DFT results

Compound & System & Method & Length of the new Ge-H bond in the product [Å] \\
\hline
H-terminated Ge(111) (one H per surface Ge atom) & etch step (*Ge)GeH(OH)2 + HF(g) + H2O(g) → *GeH + GeHF(OH)2(g) + H2O(g) (HF breaking the last Ge-Ge back bond, with H2O as the proton's relay), in-plane cell area of 1.25 nm² & r2SCAN+rVV10 & 1.54 \\